DFT results

Task: estimate the DD-PBE0 on HSE06 geometries result for Ca on Al's site next to a vacancy of O in α-Al2O3 [R-3c] (charge +2, spin 1/2, about C1 symmetry, nucleus: Al with 6 O at 1.83 to 1.97 Å, 1.89 Å from the atom with the most spin).
Answer: ²⁷Al quadrupolar coupling constant -2.38 MHz and ∫(ρ↑ − ρ↓) dV over the atom's Voronoi cell -0.008 electrons

Task: estimate the PBEsol on HSE06 geometries result for Co_Al in wurtzite aluminium nitride (charge 0, spin 2, about Cs symmetry, nucleus: Al with 4 N at 1.88 to 1.90 Å, 3.09 Å from the atom with the most spin) (remark: not a gapped ground state in this method).
Answer: ²⁷Al quadrupolar coupling constant 1.88 MHz and ∫(ρ↑ − ρ↓) dV over the atom's Voronoi cell 0.011 electrons